DFT results

Task: estimate the DFT-PBEsol result for Ti<sub>3</sub>CrCo<sub>4</sub>Si<sub>4</sub> (Pm).
Answer: bulk elastic modulus 200 GPa

Q: What does r²SCAN+rVV10 give for NiN2O2F4 (C2/m)?
A: The bulk elastic modulus is 54 GPa.